Computed values

Calculations on MgTiIrRh (space group F-43m) with HISS yield a bulk modulus B of 216 GPa.

Calculations on BS (space group P-3m1) with HSE06+D3 yield a lowest q = 0 optical phonon frequency ν_opt (minus sign if imaginary) of 209.9 cm⁻¹.

Calculations on SnZn₂Se₂S₂ (space group C2) with M06-SX yield an energy of mixing ΔE_mix (reference states: Zn₂SnSe₄ and Zn₂SnS₄, both in space group I4̄2m) of 4.764 meV atom⁻¹.

Calculations on Al₂Na₂SSe₃ (space group C2) (in the Ag₂Al₂SSe₃ lattice) with GGA-PBEsol (remark: without LO-TO splitting) yield a highest optical phonon frequency at Γ of 456 cm⁻¹.

With DFT-LDA, we obtain for MnP-type ZrTe (space group Pnma) a density of electronic states g(E) within roughly 0.2 eV on either side of the Fermi level of 0.435 states/eV per atom.

Calculations on Al₂PTaO₈ (space group Cmmm) with GGA-PBEsol yield a lowest q = 0 optical phonon frequency ν_opt (minus sign if imaginary) of -126.2 cm⁻¹, a one-third of the trace of the high-frequency dielectric tensor of 4.366 and a zero-frequency electronic refractive index (directional average) of 2.090.

Calculations on GaV₂C (space group R3m) with HSE yield a density of electronic states g(E) within roughly 0.2 eV on either side of the Fermi level of 0.415 states/eV per atom and an average Fermi velocity of 4.227 10⁵ m/s.

Calculations on ordered In₀.₅Ga₀.₅Sb (space group Pmm2) with GGA-PBEsol yield a density of electronic states g(E) within roughly 0.2 eV on either side of the Fermi level of 0.386 states/eV per atom.

Calculations on Nb₂Mg₂O₇ (space group C2/m) with r²SCAN yield a hole conductivity effective mass (directional harmonic mean) of 1.514 m0.

Calculations on N₂S₃O₂ (space group C2/c) (under an applied pressure of 6 GPa) with r2SCAN+D3(BJ) yield a mean atomic volume of 13 A^3/atom.

With r²SCAN, we obtain for Cu₄AuHf (space group F4̄3m) (under an applied pressure of 4 GPa) a density of electronic states g(E) within roughly 0.2 eV on either side of the Fermi level of 0.492 states/eV per atom.

Calculations on Mg₂AsN₃ (space group Cmc2₁) with r²SCAN yield a hole conductivity effective mass (directional harmonic mean) of 1.315 m0 and a highest Γ-point phonon frequency of the simulation cell of 838.4 cm⁻¹.

With evGW@r2SCAN, we obtain for Al₂CuLiS₄ (space group I4̄) (in the LiCuAl₂Se₄ lattice) a calculated bandgap energy of 3.5 eV.

Calculations on Ga₂Mn₄VTa (space group I4/mmm) with r²SCAN (remark: doubtful) yield a density of electronic states g(E) within roughly 0.4 eV on either side of the Fermi level of 0.455 states/eV per atom, a near-EF spin polarization of 21.43 %, a highest Γ-point phonon frequency of the simulation cell of 270.8 cm⁻¹ and a max. atomic spin moment ms of 3.109 μB.

With GGA-PBEsol, we obtain for Al₄CuNi₂ (space group I4/mmm) a lowest q = 0 optical phonon frequency ν_opt (minus sign if imaginary) of 86.78 cm⁻¹, a phonon-limited basal-plane resistivity at room temperature of 7.463 μΩ cm, a ρc (phonon-limited, 300 K) of 8.037 μΩ cm, a λep of 0.283 and an electron MFP at room temperature of 14.16 nm.

With MS-PBEl, we obtain for Ba3Sr3B2P2O6 (space group P-6m2) an electron band mass of 1.03 m0.

With r²SCAN, we obtain for Au₂Mg₂Ba (space group I4/mmm) an a of 4.463 Å, a c of 12.67 Å, a density ρ of 7.630 g/cm^3 and a nearest-neighbor distance averaged over all atoms of 2.920 Å.

Calculations on Be₄Cd₂SOTe₄ (space group C2) with M05-2X yield a calculated bandgap energy of 3.8 eV.

With HSE, we obtain for SnSrCs₂Te₄ (space group I4̄2m) (in the Rb₂SrSnTe₄ lattice) a calculated bandgap energy of 1.9 eV.

Calculations on ZnCd₅S₄Se₂ (space group Cm) with HSE yield an average bond length from S to its 4 closest atoms of 2.520 Å.

Calculations on LaFClI (space group R3m) with GGA-PBEsol (remark: doubtful) yield a hole conductivity effective mass (directional harmonic mean) of 0.849 m0.

With DFT-LDA, we obtain for Ba2ZrPbO6 (space group Fm-3m) a static k value of 45.

Calculations on InAl3N3Sb (space group Pm) with DFT-LDA yield a density of electronic states g(E) within roughly 0.2 eV on either side of the Fermi level of 0.160 states/eV per atom.

Calculations on Ta5Cr (space group P4/mmm) with GGA-PBEsol yield a calculated bandgap energy of 0.0 eV.

Calculations on CuPt₂Zr (space group I4/mmm) with EAM (force field) (remark: doubtful: it relaxed to a cell whose proportions differ from the given one's by over 8%) yield a Hill shear modulus of 31.32 GPa, a polycrystalline Young's modulus (Hill) of 88.33 GPa, a C11 of 198.3 GPa, a C12 of 180.7 GPa, a C13 of 144.9 GPa and a C33 of 167.3 GPa.

Calculations on Y₆AsPS₄ (space group C2/m) with HSE yield a formation enthalpy of -2.1 eV/atom.

Calculations on Li2CaMgBr6 (space group R3) with r²SCAN yield a hole conductivity effective mass (directional harmonic mean) of 1.006 m0 and a highest Γ-point phonon frequency of the simulation cell of 281.4 cm⁻¹.

Calculations on MgPbSeS (space group P1) with GGA-PBEsol (remark: doubtful: it relaxed to a cell whose proportions differ from the given one's by over 8%) yield a calculated direct gap Eg,dir of 1.869 eV.

Calculations on ordered K₀.₈Li₀.₂I (space group R3̄m) with HSE yield a calculated direct gap Eg,dir of 4.812 eV.

Calculations on IrCoGe₂ (space group Pmn2₁) (under uniaxial strain of -1% in the [010] direction) with DFT-LDA yield a density of electronic states g(E) within roughly 0.2 eV on either side of the Fermi level of 0.746 states/eV per atom.

Calculations on MgH₂CdO₂Cl₂ (space group P3m1) with HSE yield a calculated bandgap energy of 4.5 eV.

With DFT-LDA, we obtain for MgB₂SeS₃ (space group Cm) a mean atomic volume of 17 A^3/atom.